Computed values

When [SiO2(C6H5O3)(OH)]2- in aqueous media (tetrahedral, singlet, ligand bound by 1 phenolic O; ligand, in any protonation state: maltolate) is calculated with B3LYP-D4/C-PCM with no outer waters, the Si–O bond length to the phenolic donor is 1.750 angstrom, the silicon–oxo bond distance is 1.589 angstrom and the Si–O(hydroxide) bond distance is 1.706 angstrom.